Computed values

According to r2SCAN, NaAgFe2S4 (I-4) has a crystal density of 3.55 g/cc, an energy relative to the most stable decomposition products of 9 meV per atom and a cohesive energy Ec of 3.81 eV per atom.
At the r²SCAN+rVV10 level, MoAu5P4 (P21/m) (no spin) shows a crystal density of 10.82 g/cc, a cohesive energy Ec of 4.10 eV per atom and a total DOS at the Fermi energy of 0.216 per eV per atom.
At the r2SCAN level, BaNiAlSi2 (#160) shows a crystal density of 4.56 g/cc, an energy relative to the most stable decomposition products of 83 meV per atom, a cohesive energy Ec of 4.39 eV per atom and a total DOS at the Fermi energy of 0.39 per eV per atom.
According to r²SCAN+U+rVV10, RuSiO6 (P-3) has a crystal density of 3.08 g/cc and an energy relative to the most stable decomposition products of 190 meV per atom.
At the r2SCAN level, CaTa2Ni4 (C2/m) shows a crystal density of 8.93 g/cc, an energy relative to the most stable decomposition products of 63 meV per atom, a cohesive energy Ec of 5.44 eV per atom and a total DOS at the Fermi energy of 0.49 per eV per atom.
At the r²SCAN+rVV10 level, Pb5HfO8 (#18) shows a crystal density of 8.95 g/cc and a cohesive energy Ec of 4.97 eV per atom.
According to r2SCAN, Li4HgNiO3 (#123) has a crystal density of 5.91 g/cc, an energy relative to the most stable decomposition products of 149 meV per atom, a cohesive energy Ec of 3.66 eV per atom and a total DOS at the Fermi energy of 0.33 per eV per atom.
At the r²SCAN+rVV10 level, BOF (#9) shows a crystal density of 2.30 g/cc and a cohesive energy Ec of 6.11 eV per atom.
According to r2SCAN, BaAlSn3 (#8) has a crystal density of 5.52 g/cc, a cohesive energy Ec of 3.48 eV per atom and a total DOS at the Fermi energy of 0.079 per eV per atom.
At the r2SCAN level, CrNi2Ir (#131) shows a crystal density of 12.52 g/cc, an energy relative to the most stable decomposition products of 41 meV per atom and a total DOS at the Fermi energy of 0.85 per eV per atom.
According to r2SCAN, Nb2MoZn6 (#194) (non-spin-polarized) has a crystal density of 8.67 g/cc, a cohesive energy Ec of 3.22 eV per atom and a total DOS at the Fermi energy of 0.393 per eV per atom.
At the r2SCAN level, HfMo2O5 (#12) shows a crystal density of 8.11 g/cc, an energy relative to the most stable decomposition products of 183 meV per atom and a cohesive energy Ec of 6.41 eV per atom.
At the r2SCAN level, Sc12Ni5In (#71) shows a crystal density of 4.44 g/cc, an energy relative to the most stable decomposition products of -5 meV per atom, a cohesive energy Ec of 4.47 eV per atom and a total DOS at the Fermi energy of 0.93 per eV per atom.
At the r2SCAN level, SnIrO4 (#65) shows a crystal density of 9.05 g/cc, an energy relative to the most stable decomposition products of 93 meV per atom and a total DOS at the Fermi energy of 0.15 per eV per atom.
According to r2SCAN, NbAuSn2 (P6/mmm) has a crystal density of 9.39 g/cc, an energy relative to the most stable decomposition products of 189 meV per atom, a cohesive energy Ec of 4.06 eV per atom and a total DOS at the Fermi energy of 0.60 per eV per atom.
According to r²SCAN+rVV10, Y2Mn2Te5 (#147) has a crystal density of 5.23 g/cc, an energy relative to the most stable decomposition products of 43 meV per atom and a cohesive energy Ec of 4.27 eV per atom.